First-principles data

Crystal & System & Functional & Remark & Average cation Bader charge in cation layer 1 [e] & Average cation Bader charge in cation layer 2 [e] & Average cation Bader charge in cation layer 3 [e] & Average cation Bader charge in cation layer 4 [e] & Average cation Bader charge in cation layer 5 [e] & Average cation Bader charge in cation layer 6 [e] \\
\hline
slab of Pca2_1 Hf$_{0.5}$Zr$_{0.5}$O$_2$(111) in contact on both sides with the (111) surface of short-circuited iridium electrodes & 6 cation planes thick, ordered alloy, fcc Ir strained to fit the film, abrupt single-domain model, polarization counted from cubic fluorite, polarized from bottom to top, with one O vacancy just under cation plane 6 from the bottom (by its place in the cubic fluorite), on a site that is fourfold in the bulk, one per 45 Å², neutral cell, planes counted from the interface that the polarization points away from & r2SCAN+rVV10 & not checked against measurements & 2.60 & 2.67 & 2.67 & 2.67 & 2.66 & 2.47 \\
RhAl(001)/PbZr$_{0.5}$Ti$_{0.5}$O$_3$(001)/RhAl(001) capacitor (P4mm film, Rh-terminated electrodes) under short-circuit boundary conditions & 16 cation planes thick, ending in (Zr,Ti)O2 below and PbO above, ordered alloy, CsCl-type RhAl strained to fit the film, abrupt single-domain model, polarized toward the top interface, planes counted from the interface that the polarization points away from & r2SCAN+rVV10 & not checked against measurements; the electrode is strained by up to 5.2% & 2.38 & 1.41 & 2.46 & 1.40 & 2.46 & 1.40 \\